{"formula": "argutite (germanium(IV) oxide)", "case": "substitutional erbium impurity at the germanium site", "xc": "r2SCAN meta-GGA", "d_min(Er–O), q = 0 [Å]": 2.02, "off-center displacement of Er (charge state 0) [Å]": 0.32, "d_min(Er–O), q = -1 [Å]": 2.09, "off-center displacement of Er (charge state -1) [Å]": 0.02}